Calculated properties

| crystal | space group | system | theory | a-axis length [Å] | lattice parameter c [Å] | ⟨d⟩ from the doped site to its 4 NNs [Å] | relative change in volume per atom [%] |
|---|---|---|---|---|---|---|---|
| SnSi₅Ge₆ | P3m1 | P substitutional on Ge (P_Ge) (site 1 of 6), 1 of 24 replaced | DFT-PBEsol | 3.993 | 19.43 | 2.363 | -0.500 |